crystal	space group	system	method	result
K2InBi	P4_1, no. 76	-	DFT (r2SCAN)	heat of formation -0.39 eV per atom
RbPbVO4	P-1, no. 2	no spin	DFT (r2SCAN)	crystallographic density D_x 4.61 g/cm^3; cohesive energy E_c 4.98 eV per atom
NaLi4TaO5	C2/m, no. 12	-	DFT (r2SCAN)	crystallographic density D_x 4.54 g/cm^3; cohesive energy E_c 5.13 eV per atom
PNH2Br3	P-1, no. 2	-	r2SCAN+D4	volume 20.8 Å^3/atom
Cs2CdF4	I4/mmm, no. 139	-	DFT (r2SCAN)	crystallographic density D_x 5.10 g/cm^3; decomposition energy (negative if stable) -8 meV per atom; cohesive energy E_c 3.63 eV per atom
Li2Ge2O5	Ccc2	-	DFT (r2SCAN)	heat of formation -2.00 eV per atom
chalcopyrite CuBS2	-	-	r2SCAN+rVV10	volume 13.9 Å^3/atom
MgBe2N2	P-3m1, no. 164	-	r2SCANh	theoretical E_g (direct) 6.68 eV; crystallographic density D_x 3.11 g/cm^3
InMoF6	Imma	-	DFT (r2SCAN)	heat of formation -2.67 eV per atom
Mn4Fe3Nb3O20	Cmmm	-	r2SCAN+U	heat of formation -2.18 eV per atom
Ba3Ca2Ti2O9	R-3m, no. 166	-	hybrid DFT (HSE06)	theoretical E_g (direct) 4.13 eV
ScNiGa2	Cmcm, no. 63	-	DFT (PBE)	B_0 107 GPa
NiMnO3	Cmmm, no. 65	-	r2SCAN+U	volume 9.6 Å^3/atom
NbF4	C2/m	-	r2SCAN+rVV10	maximum magnetic moment on an individual atom 0.34 Bohr magnetons; spontaneous magnetization 0.00 T; FM stabilisation energy against the most favourable competing order -43.2 meV per magnetic atom
Li3Lu2As3	R-3m	-	r2SCAN+rVV10	G 58.2 GPa; elastic modulus 136 GPa
LaMnNi3Cu	P6_3/mmc, no. 194	-	DFT (r2SCAN)	crystallographic density D_x 7.99 g/cm^3; decomposition energy (negative if stable) 57 meV per atom; cohesive energy E_c 4.37 eV per atom; total density of states (TDOS) at E_F 0.57 per eV per atom
Sc5Nb5Si8	P-1, no. 2	-	DFT (PBE)	volume 17.2 Å^3/atom
cubic antiperovskite Mg3SbN	-	-	DFT (PBE)	G 60 GPa; elastic modulus 143 GPa
Na2CrCl4	P21/c	-	r2SCAN+U+rVV10	maximum magnetic moment on an individual atom 3.45 Bohr magnetons; spontaneous magnetization 0.00 T; FM stabilisation energy against the most favourable competing order -2 meV per magnetic atom
ScNbN2	R3m	-	hybrid DFT (HSE06)	theoretical energy band gap 0.58 eV
AgInBr2	Cmcm, no. 63	-	HSEsol	net magnetic moment μ 0.00 Bohr magnetons per atom
CsAg2F5	C2/c	-	DFT (r2SCAN)	decomposition energy (negative if stable) 34 meV per atom
V3AsN	Cmcm, no. 63	-	r2SCAN+rVV10	volume 12.0 Å^3/atom
PdVO4	I4_1md, no. 109	-	r2SCAN+rVV10	maximum magnetic moment on an individual atom 0.65 Bohr magnetons; spontaneous magnetization 0.00 T; FM stabilisation energy against the most favourable competing order -15 meV per magnetic atom